(101) surface of α-cristobalite SiO$_2$ with a single-silanol density of 4.9 nm⁻², etch step (*O)3Si(CH3) + Cl(g) → (*O)3Si(CH2•) + HCl(g) (Cl• taking H), 1.63 nm² cell
functional: HSE06-D3(BJ)//r2SCAN+rVV10 with a CCSD(T) cluster correction
remark: this method missed its lab check on barriers; semilocal DFT tends to lower or remove radicals' barriers; the product is barely a minimum
reverse barrier (from the adsorbed products): 0.15 eV

fluorinated β-Ga2O3(010), with 2.9 terminal F and 8.7 bridging F per nm², etch step *GaF3 + HCl(g) → *GaF3-Cl + H (on 1 O), where Cl is shared with Ga (HCl splitting its H-Cl bond), 1.37 nm² cell
functional: rev-vdW-DF2//r2SCAN+rVV10
remark: not checked against measurements; other bonds change too; the product isn't quite the equation's; the surface is metastable, as it has a lower form
reverse barrier: 1.59 eV

Ge(111):H (1 H per top Ge), etch step (*Ge)Ge(OH)3 + H2O(g) → *GeH + Ge(OH)4(g) (H2O breaking the last Ge-Ge back bond; once the site has reacted with 2 H2O), 1.25 nm² cell
functional: HSE06-D3(BJ)//r2SCAN+rVV10
remark: r2SCAN+rVV10 missed its lab check on barriers; may include the relief of strain in an etched pit
reverse barrier (from the adsorbed products): 1.54 eV

GaN(0001) with three Cl for every four top Ga atoms, etch step *GaCl + HCl(g) → *GaCl-Cl + H (on 1 N), where Cl is shared with Ga and Ga (HCl splitting its H-Cl bond), at a site where one Ga atom starts bonded to N at 1.94, N at 1.95, N at 1.97, Cl at 2.17 Å, 1.05 nm² cell
functional: RPBE//r2SCAN+rVV10
remark: not checked against measurements; a higher saddle may lie on the way; a lower path may exist; the polar slab has an unscreened field; the saddle covers only a later part of the step; the saddle covers only part of the step
reverse barrier: 1.01 eV

amorphous Si3N4 with 4.3 NH2 and 4.3 NH per nm², etch step (*N)3SiF + HF(g) → (*N)2SiF2 + *NH (HF breaking the Si-N back bond, with a neighbouring group of the surface as the proton's relay), at the Si that starts bonded to F at 1.61, N at 1.74, N at 1.74 and N at 1.75 Å, whose 1.74 Å bond breaks, 1.16 nm² cell
functional: HSE06-D3(BJ)//r2SCAN+rVV10
remark: r2SCAN+rVV10 missed its lab check on barriers; a higher saddle may lie on the way; its edge-sharing tetrahedra may be unusually reactive; one patch of a glass that a learned potential made; one site of one small amorphous model; the saddle covers only a later part of the step; the saddle covers only part of the step; the surface is metastable, as it has a lower form
reverse barrier: 2.25 eV

Si dangling bond with threefold C back-bonding near the nitrided SiO$_2$/4H-SiC interfaces on the polar c-plane faces, 0.7 Å into the 4H-SiC from interface 1, the Si face, (0001), of 4H-SiC against nitrided SiO2, total charge 0, reaction: Si-H + HCl → Si-Cl + H2
functional: HSE06 hybrid DFT
remark: one path at one site in one model; the products have a lower arrangement; not checked against measurements
reverse barrier: 1.26 eV
reaction energy (final less initial state): -0.10 eV

V_O near the a-ZrO$_2$/a-Al$_2$O$_3$ interface, 1.9 Å into the amorphous Al2O3 from interface 1, total charge +2, reaction: H in the O vacancy + H on a nearby anion → the vacancy + H2
functional: HISS
remark: one path at one site in one model; an end point may not be fully relaxed; the products have a lower arrangement; not checked against measurements
reverse barrier: 0.13 eV

AlN(0001), with three F for every four top Al atoms, etch step *AlF + HCl(g) → *AlF-Cl + H (on 1 N), where Cl is shared with Al (HCl splitting its H-Cl bond), at a site with one Al that starts bonded to F at 1.67, N at 1.91, N at 1.93 and N at 1.93 Å, 1.00 nm² cell
functional: r2SCAN+rVV10
remark: not checked against measurements; a higher saddle may lie on the way; a lower path may exist; the molecule first splits at other atoms; the polar slab has an unscreened field; the product isn't quite the equation's; the saddle covers only a later part of the step; the saddle covers only part of the step
reverse barrier (from an intermediate): 1.18 eV